Experiment gives GaAgS2 (I-42d) a = 5.755, c = 10.28 Å (chalcopyrite, 298 K) and a density of 4.72 g/cm³ (chalcopyrite, X-ray). We ran PBE on tetragonal GaAgS$_2$ and found that its unit-cell edge length a is 5.784 Å, its c is 10.68 Å, its mass density is 4.492 g/cc, its average nearest-neighbor distance ⟨d$_{NN}$⟩ is 2.390 Å, its minimum distance from Ga to its nearest neighbors is 2.332 Å and its longest Ga–neighbour distance in the first coordination sphere is 2.332 Å.
When InSe (phase not stated) is measured, the density is 5.55 g/cm³. When monoclinic InSe is calculated with PBE+D3(BJ), the unit-cell edge length a is 11.89 Å, the b-axis lattice constant is 4.141 Å, the c is 4.504 Å, the mass density is 6.210 g/cc, the average nearest-neighbor distance ⟨d$_{NN}$⟩ is 2.689 Å and the cell angle beta (conventional cell) is 110.8 °.
Experiment gives HgI (I4/mmm) a = 4.924, c = 11.633 Å (Hg2Cl2 type) and a density of 7.7 g/cm³ (tetragonal). When moschelite (HgI) is calculated with r2SCAN+D3(BJ), the unit-cell edge length a is 4.939 Å, the c is 11.77 Å, the mass density is 7.576 g/cc, the average nearest-neighbor distance ⟨d$_{NN}$⟩ is 2.697 Å and the closest interatomic contact involving mercury is 2.626 Å.
We ran PBEsol on PdNiAu2Sn4 (P-3m1) and found that its unit-cell edge length a is 4.132 Å, its c is 10.85 Å, its mass density is 10.71 g/cc and its average nearest-neighbor distance ⟨d$_{NN}$⟩ is 2.662 Å.
When orthorhombic AsTaF$_8$ (Cmmm, #65) is calculated with PBE+D3(BJ), the unit-cell edge length a is 5.975 Å, the b-axis lattice constant is 7.460 Å, the c is 6.821 Å, the mass density is 4.455 g/cc and the average nearest-neighbor distance ⟨d$_{NN}$⟩ is 1.905 Å.
We ran PBE on tetragonal ordered Ta$_{1.5}$Nb$_{0.5}$S$_5$ (P4mm, #99) and found that its unit-cell edge length a is 6.507 Å, its c is 11.38 Å, its mass density is 3.296 g/cc, its average nearest-neighbor distance ⟨d$_{NN}$⟩ is 2.330 Å, its minimum distance from S to its nearest neighbors is 2.276 Å and its longest S–neighbour distance in the first coordination sphere is 2.373 Å.
When tetragonal GeSi$_{11}$ (P$\bar{4}$m2, #115) is calculated with PBE, the unit-cell edge length a is 3.883 Å, the c is 16.45 Å, the mass density is 2.554 g/cc, the average nearest-neighbor distance ⟨d$_{NN}$⟩ is 2.373 Å, the minimum distance from Si to its nearest neighbors is 2.368 Å and the longest Si–neighbour distance in the first coordination sphere is 2.406 Å.
We ran PBE on Ni7Zn3Ga4 (R3) and found that its unit-cell edge length a is 10.96 Å and its c is 5.014 Å.
We ran LDA on tetragonal NaBrF (I4/mmm, #139) (under 1.5 GPa) and found that its unit-cell edge length a is 3.358 Å, its c is 18.21 Å, its mass density is 3.943 g/cc, its average nearest-neighbor distance ⟨d$_{NN}$⟩ is 2.241 Å, its minimum distance from Br to its nearest neighbors is 2.335 Å and its longest Br–neighbour distance in the first coordination sphere is 2.396 Å.
When cubic Ni$_6$RhLa$_4$Sb$_6$ (Im$\bar{3}$m, #229) is calculated with PBE, the unit-cell edge length a is 8.885 Å.
When monoclinic CoPt$_2$TiSi$_4$ (Pm, #6) (-0.75% uniaxial strain parallel to [010]) is calculated with PBE, the unit-cell edge length a is 5.471 Å, the b-axis lattice constant is 3.465 Å, the c is 6.172 Å, the mass density is 8.649 g/cc, the average nearest-neighbor distance ⟨d$_{NN}$⟩ is 2.403 Å and the minimum distance from Co to its nearest neighbors is 2.327 Å.
When monoclinic Mg$_2$GeSiO$_6$ (Cc, #9) ((010)-plane biaxial strain: +1.2%) is calculated with PBEsol, the unit-cell edge length a is 9.629 Å, the b-axis lattice constant is 8.823 Å, the c is 5.148 Å, the mass density is 3.808 g/cc, the average nearest-neighbor distance ⟨d$_{NN}$⟩ is 1.756 Å and the minimum distance from Mg to its nearest neighbors is 2.014 Å.
We ran PBEsol on Cd2Hg6SeSTe6 (R3m) and found that its unit-cell edge length a is 9.018 Å, its c is 22.20 Å, its mass density is 7.345 g/cc and its average nearest-neighbor distance ⟨d$_{NN}$⟩ is 2.697 Å.
When orthorhombic VFeCuO$_4$ (C222$_1$, #20) is calculated with PBE+U, the unit-cell edge length a is 8.108 Å, the b-axis lattice constant is 8.906 Å and the c is 8.819 Å.
We ran r²SCAN on trigonal Si$_2$CGe (P3m1, #156) and found that its unit-cell edge length a is 3.451 Å, its c is 5.897 Å, its mass density is 3.844 g/cc, its average nearest-neighbor distance ⟨d$_{NN}$⟩ is 2.039 Å, its minimum distance from C to its nearest neighbors is 1.915 Å and its longest C–neighbour distance in the first coordination sphere is 2.065 Å.
When orthorhombic Cu$_2$NiPt (Pmm2, #25) is calculated with PBE, the unit-cell edge length a is 2.661 Å, the b-axis lattice constant is 3.653 Å, the c is 5.239 Å, the mass density is 12.42 g/cc and the average nearest-neighbor distance ⟨d$_{NN}$⟩ is 2.559 Å.
When monoclinic VZr$_3$Hf$_2$N$_6$ (C2, #5) is calculated with r²SCAN, the unit-cell edge length a is 5.518 Å, the b-axis lattice constant is 9.595 Å, the c is 5.490 Å, the mass density is 9.264 g/cc, the average nearest-neighbor distance ⟨d$_{NN}$⟩ is 2.227 Å and the cell angle beta (conventional cell) is 109.2 °.
When hexagonal InNbS$_2$ (P$\bar{6}$m2, #187) is calculated with PBEsol, the unit-cell edge length a is 3.279 Å, the c is 8.641 Å, the mass density is 5.611 g/cc and the average nearest-neighbor distance ⟨d$_{NN}$⟩ is 2.529 Å.
When monoclinic SiCO$_4$ (C2, #5) is calculated with PBE, the unit-cell edge length a is 4.527 Å, the b-axis lattice constant is 7.718 Å, the c is 7.557 Å, the mass density is 2.620 g/cc, the average nearest-neighbor distance ⟨d$_{NN}$⟩ is 1.447 Å and the cell angle beta (conventional cell) is 92.36 °.
We ran PBE+U on hexagonal Rh$_4$GdC (P6/mmm, #191) and found that its unit-cell edge length a is 5.364 Å and its c is 7.338 Å.
Experimentally, unstrained SiO2 (high quartz (hexagonal, called α in source), P6222) has a density of 2.533 g/cm³ (high-temperature form). Experimentally, unstrained SiO2 (β-quartz, P6222) has a = 4.999, c = 5.459 Å. When high quartz (SiO$_2$) (-3.6% uniaxial strain parallel to [1$\bar{1}$00]) is calculated with PBEsol, the unit-cell edge length a is 4.956 Å, the c is 5.668 Å, the mass density is 2.433 g/cc, the average nearest-neighbor distance ⟨d$_{NN}$⟩ is 1.613 Å, the minimum distance from O to its nearest neighbors is 1.611 Å and the longest O–neighbour distance in the first coordination sphere is 1.617 Å.
When monoclinic Ni$_5$PtFe$_4$ (P2/m, #10) ((100)-plane biaxial strain: -4.5%) is calculated with PBEsol, the unit-cell edge length a is 6.299 Å, the b-axis lattice constant is 2.424 Å, the c is 7.205 Å, the mass density is 11.04 g/cc, the average nearest-neighbor distance ⟨d$_{NN}$⟩ is 2.394 Å and the minimum distance from Ni to its nearest neighbors is 2.363 Å.
When orthorhombic Mg$_3$CaH$_8$ (Immm, #71) is calculated with PBEsol, the unit-cell edge length a is 6.354 Å, the b-axis lattice constant is 6.357 Å, the c is 6.671 Å, the mass density is 1.492 g/cc, the average nearest-neighbor distance ⟨d$_{NN}$⟩ is 1.957 Å and the minimum distance from H to its nearest neighbors is 1.901 Å.
When monoclinic V$_2$Sr$_2$BaO$_6$ (C2/m, #12) is calculated with PBE+U, the unit-cell edge length a is 21.27 Å, the b-axis lattice constant is 3.911 Å, the c is 4.111 Å and the cell angle beta (conventional cell) is 101.1 °.